DFT results

| Formula | System | Method | Remark | Quadrupole coupling C_Q of ⁶⁷Zn [MHz] |
|---|---|---|---|---|
| amorphous mixed oxide of indium, gallium and zinc in the atomic proportions 3:1:2 | Zn atom (bonded to 4 O; to 5 O without the defect; 2.65 Å from the defect) at interstitial H (charge +1; as a hydroxyl; nearest metals Zn at 2.3 Å, Ga at 2.4 Å, Zn at 2.7 Å, In at 2.8 Å and Ga at 2.9 Å) | HSE06 on r2SCAN geometries | such values missed their lab check; a learned potential made the glass | 16.5 |